Mn2GeB (Pmn21) / DFT (PBEsol) / formation energy per atom -0.08 eV atom⁻¹
Al2GaInO6 (Cm), +1.5% uniaxial strain along [001] / HSE06@PBE / computed energy gap 4.53 eV
Fe3Rh (Fm-3m) / DFT (PBEsol) / average volume per atom 12.1 Å³/atom
F4MgNi (Cmmm) / DFT (PBEsol) (remark: doubtful) / orientationally averaged effective hole mass (harmonic average) 8.001 m0
2H-copper(I) gallium oxide (P63/mmc), +1.5% biaxial strain in the (0001) plane / DFT (PBE) / strain energy 3.667 meV per atom / mean in-plane stress σ∥ (positive = tensile) 3.648 GPa
NaCl-type tin antimonide, +1% uniaxial strain along [111] / DFT (PBE) / lattice constant a 6.186 angstrom / D_calc 6.749 g/cm^3 / mean NN distance 3.093 angstrom / shortest Sn–X distance (X in the first shell) 3.093 angstrom / longest Sn–X distance (X = first-shell neighbor) 3.093 angstrom; vs lab value: unstrained SnSb (B1, Fm-3m): density = 6.94 g/cm³; unstrained SnSb (NaCl type, Fm-3m): a = 6.13 Å
PbPt3S4 (Pmmm) / PET-OMAD-S (machine-learned potential) / bulk elastic modulus 84 GPa
1T-stannic selenide, at 2 GPa / PBE+D3(BJ) (remark: without LO-TO splitting) / maximum zone-center phonon frequency (no LO-TO splitting) 244 cm^-1
AgNi (P4/mmm), -1.2% uniaxial strain along [001] / DFT (r2SCAN) / density of electronic states g(E) within roughly 0.2 eV on either side of the Fermi level 1.046 states/eV per atom / avg. Fermi velocity vF 3.431 10⁵ m/s / spin polarization near EF -67.56 % / maximum spin magnetic moment on a single atom 0.413 Bohr magnetons
3R-WS2 (R3m), -2.4% biaxial strain in the (0001) plane / vdW-DF-C09 / computed lowest direct bandgap 2.248 eV; vs lab value: unstrained WS2 (3R, R3m): smallest direct gap = 2.06 eV (77 K, A exciton transition energy, exciton binding not added)
ZrTiN2 (P-6m2) / DFT-LDA / density of electronic states g(E) within roughly 0.2 eV on either side of the Fermi level 0.287 states/eV per atom
Al8Fe4Zr (I4/mmm), spins ferromagnetic / WC / magnetization M 0.36 μB per atom
GePt2Si (Pmc21) / DFT (PBE) / lattice constant a 3.687 angstrom / cell length b 6.098 angstrom / lattice constant c 5.749 angstrom / D_calc 12.61 g/cm^3 / mean NN distance 2.450 angstrom / shortest Ge–X distance (X in the first shell) 2.522 angstrom
AlAsGa2Sb2 (Imm2) / DFT (r2SCAN) / average volume per atom 26.9 Å³/atom
Al2GaN4Sc (P4mm), -3% uniaxial strain along [100] / PET-OMat-S (machine-learned potential) / average volume per atom 9.5 Å³/atom
HfO6Si2 (C222), -0.8% biaxial strain in the (100) plane / DFT (PBEsol) (remark: doubtful) / orientationally averaged effective hole mass (harmonic average) 2.286 m0